| crystal | system | theory | remark | vacuum-level shift ΔE_vac from the unmodified surface, with the slab-interior potential as reference [eV] |
|---|---|---|---|---|
| restructured amorphous InGaZnO4 bearing OH groups, of which 6.9 per nm² have been replaced with chlorine | 1.16 nm² cell | HSE06//r²SCAN+rVV10 | a rebuilt layer, which a real surface needn't reach; one patch of a glass that a learned potential made | 1.64 |